First-principles data

Task: estimate the DD-r2SCAN result for the Hf vacancy (V_Hf) in hafnia (Pca21, no. 29) (total magnetization (μB): 0 for q = -2, 1 for q = -3, metastable minimum for q = -3) (remark: one charge is never the lowest (negative U)).
Answer: transition level above valence band (-2/-3) 2.31 eV and transition level below conduction band (-2/-3) 4.56 eV

Task: estimate the harmonic transition-state theory on optB88-vdW//rev-vdW-DF2 result for the conversion of adsorbed C2H5 and adsorbed oxygen into adsorbed CH3CH and adsorbed OH on Rh(111) (remark: the same calculation in rev-vdW-DF2 missed its lab check on barriers).
Answer: log10 of the forward rate constant in s⁻¹ (200 °C, per site at unit coverages) -0.9, log10 of the forward rate constant in s⁻¹ (300 °C, per site at unit coverages) 1.5, log10 of the forward rate constant in s⁻¹ (400 °C, per site at unit coverages) 3.2 and log10 of the backward rate constant in s⁻¹ (300 °C, per site at unit coverages) 1.8

Q: What does r2SCAN+rVV10 give for the reaction O-[C4H12NSi]* + HfCpCl3 → O-Hf(C5H5)Cl2* + [C4H12NSi]Cl (HfCpCl3 = trichloro(cyclopentadienyl)hafnium) at a full inhibitor layer of bis(dimethylamino)dimethylsilane (bound by SiMe2(NMe2)2 + H* → SiC4H12N* + C2H7N; 2.1 per nm²), less one molecule per cell, on amorphous SiO2 with 4.1 OH per nm² (1.45 nm² cell) (remark: one patch of a glass that a learned potential made; the reference layer relaxed to a lower form; the slab has a lower form)?
A: The reacting Si-Cl distance at the transition state is 2.43 Å, the reacting Hf-O distance at the transition state is 2.30 Å, the reacting Si-O distance at the transition state is 2.17 Å and the reacting Hf-Cl distance at the transition state is 2.57 Å.

Q: What does LAK on r2SCAN geometries give for an O atom (bonded to 2 In and 1 Ga; 2.93 Å from the defect) at an O vacancy holding one H (charge -1; as H on metal; the missing O was bonded to 2 Ga and 1 Zn; nearest metals Ga at 1.4 Å, Ga at 1.4 Å, Zn at 1.9 Å, Ga at 3.8 Å and In at 3.8 Å) in low-density amorphous InGaZnO4 (5.24 g/cm³) (remark: such values missed their lab check; a learned potential made the glass; metals trap two of the electrons, and in HSE06 such forms are almost never as stable as charge +1)?
A: The quadrupole coupling C_Q of ¹⁷O is 4.45 MHz.

Task: estimate the scalar-relativistic r2SCAN result for an isolated pair of neutral Be and Te atoms (lowest electronic state found, spin-unrestricted).
Answer: net number of unpaired spins (0.9 Å apart) 0.00, net number of unpaired spins (1 Å apart) 0.00, net number of unpaired spins (1.1 Å apart) 0.00, net number of unpaired spins (1.2 Å apart) 0.00, net number of unpaired spins (1.3 Å apart) 0.00 and net number of unpaired spins (1.4 Å apart) 0.00

Task: estimate the transition-state theory on r2SCAN+rVV10 result for bis(ethylcyclopentadienyl)ruthenium adsorbed on a full inhibitor layer of methanesulfonic acid (bound by MeSO3H → CH3SO3* + ½ H2; 5.4 per nm²) on clean (111) surface of copper (supercell area of 1.48 nm²) (remark: not checked against measurements; the reference layer relaxed to a lower form; with estimated vibrations).
Answer: Arrhenius activation energy of molecular desorption (250 °C) 0.55 eV, log10 of the prefactor of molecular desorption in s⁻¹ (250 °C) 18.2, log10 of the rate constant of molecular desorption in s⁻¹ (150 °C) 11.7 and log10 of the rate constant of molecular desorption in s⁻¹ (250 °C) 13.0

Q: What does HSE06 + Boltzmann transport with a constant mean free path give for tetragonal pentatungsten trisilicide (cell and coordinates from the r²SCAN meta-GGA) (remark: the same calculation in r2SCAN missed its lab check)?
A: The apparent carrier density from the size of the mean Hall coefficient at 295 K is 1.97 ×10²² cm⁻³ and the Hall mobility at 295 K per nm of mean free path is 1.88 cm²/(V s).

Task: estimate the PBEsol ΔSCF on r2SCAN+rVV10 geometries result for an N atom (bonded to H, C and N, and to Ru of the surface) of intact adsorbed 1,2,4-triazole on pristine ruthenium (0001) substrate (areal coverage of 0.99 per square nanometer) (remark: its lab check passed, but had no case like this).
Answer: core-level N 1s binding energy (from the Fermi level, calibrated to one measured line) 400.72 eV

Task: estimate the r2SCAN+rVV10 result for the reaction N-H* + MoCl5 → N-MoCl4* + HCl on amorphous Si3N4 with surface densities of 4.3 NH2 and 4.3 NH per nm² (supercell area of 1.16 nm²) (remark: this method missed its lab check on barriers; includes a surface proton's move; its edge-sharing tetrahedra may be unusually reactive; one patch of a glass that a learned potential made; the slab has a lower form).
Answer: activation barrier (from the adsorbed state) 1.49 eV

Q: What does PBEsol on r2SCAN+rVV10 geometries give for a free-standing (101) slab of polar orthorhombic (Pca21) ZrO2 with 8 cation layers (polar direction [001], 1×2 periodicity, adsorbed F⁻ (positive face) and F substituting for lattice O (negative face), each at 3 per 74 Å² cell) (remark: not checked against measurements; includes the effect of the field from its faces' net charge)?
A: The excess energy per surface area (mean of both faces, relative to the crystal and free HF and H2O at 0 K) is 0.762 J/m², the energy relative to the bulk monoclinic (P21/c) phase and free HF and H2O at 0 K is 272.8 meV per cation and the energy change from the bare film (per pair of charges put on the faces, taking up HF and giving off H2O, negative if favorable) is -3.153 eV.

Q: What does RPBE-D3//r2SCAN+rVV10 give for atomic N on mono-Cl-terminated Si(111) (surface concentration 0.87E14 cm-2) (remark: not checked against measurements; a bond of the surface opens)?
A: The adsorption energy (negative if bound) is -3.83 eV and the adsorption energy (against half a free N2 molecule) is 1.23 eV.

Q: What does r2SCAN+rVV10 give for the reaction MoCl5 → MoCl4* + Cl* at a full inhibitor layer of ethanethiol (bound by EtSH + OH* → C2H5S* + H2O; 4.5 per nm²) on amorphous Al2O3 surface with an OH density of 7.2 nm⁻² (supercell area of 1.11 nm²) (remark: not checked against measurements; from a constrained structure, not a true saddle; one patch of a glass that a learned potential made; the slab has a lower form)?
A: The transition-state energy (relative to the separated reactants) is 1.04 eV, the activation barrier (from the adsorbed state) is 2.23 eV and the shift of the transition-state energy by the inhibitor (inhibited less uninhibited surface, each at its best site) is 2.80 eV.

Task: estimate the transition-state theory with Eckart tunneling on ωB97M-V//ωB97X-D3(BJ) result for the gas-phase protolysis IrCp(CO)2 + HCOOH → Ir(HCOO)(CO)2 + CpH (remark: this method missed its lab check on rates; part of the path wasn't followed, so the barrier may be higher).
Answer: log10 of the reaction probability per collision (100 °C, high-pressure limit) -19.1, log10 of the reaction probability per collision (200 °C, high-pressure limit) -16.4, log10 of the reaction probability per collision (300 °C, high-pressure limit) -14.6 and log10 of the reaction probability per collision (400 °C, high-pressure limit) -13.2

Task: estimate the r2SCAN (VASP) result for Ni_Sc at the (111) APB in scandium trialuminide (Pm-3m, no. 221) (displacement vector 1/2[1-10]).
Answer: relaxation volume (far from the fault) -5.5 Å³

Q: What does transition-state theory with Eckart tunneling on PW6B95-D3(BJ)//ωB97X-D3(BJ) give for the gas-phase ligand exchange Mo(CH2CHCH2)Cp(CO)2 + Al(CH3)3 → Mo(CH2CHCH2)(CH3)(CO)2 + Al(CH3)2Cp (remark: not checked against measurements)?
A: The log10 of the rate constant in cm³ molecule⁻¹ s⁻¹ (100 °C, high-pressure limit) is -37.1, the log10 of the rate constant in cm³ molecule⁻¹ s⁻¹ (200 °C, high-pressure limit) is -31.4, the log10 of the rate constant in cm³ molecule⁻¹ s⁻¹ (300 °C, high-pressure limit) is -28.5 and the log10 of the rate constant in cm³ molecule⁻¹ s⁻¹ (400 °C, high-pressure limit) is -26.5.

Q: What does rev-vdW-DF2//r2SCAN+rVV10 give for the reaction [O]* + Mo(CO)6 → [O]Mo(CO)5* + CO at a full inhibitor layer of CF3COOH (bound by CF3COOH → C2OF3* + O* + ½ H2; 3.9 per nm²) on clean (110) surface of molybdenum (supercell area of 1.54 nm²) (remark: not checked against measurements)?
A: The transition-state energy (relative to the separated reactants) is 1.81 eV, the activation barrier (from the adsorbed state) is 2.28 eV, the reaction energy (from the separated reactants to the adsorbed products) is 1.02 eV and the reaction energy (from the separated reactants to the separated products) is 1.10 eV.